DFT results

Cd6S3Se2Te [Cm, no. 8], -0.5% uniaxial strain along [001]; PBEsol (remark: doubtful: the differences between the cells may be largely numerical noise or rounding); electron effective mass 0.08 electron masses
Si2N2O [Cmc21], -1.2% biaxial strain in the (010) plane; mBJ; electron effective mass 0.48 electron masses
scandium orthoaluminate (ScAlO3) [C2/c, no. 15]; PW91; electron effective mass 2.62 electron masses
calcium carbonate (CaCO3) [Pnma, no. 62], +1.6% biaxial strain in the (001) plane; PBEsol (remark: doubtful: the differences between the cells may be largely numerical noise or rounding); electron effective mass 1.38 electron masses
AgCl6InRb2 double perovskite [Fm-3m, no. 225], -0.5% biaxial strain in the (001) plane; PBEsol; electron effective mass 0.26 electron masses
Be2ClLaN2 [P-6m2, no. 187]; PBEsol; electron effective mass 0.68 electron masses
arsenous iodide (AsI3), isolated sheet; LDA; electron effective mass 0.30 electron masses
Ga2SSe, isolated sheet; PBE+D3(BJ); electron effective mass 0.20 electron masses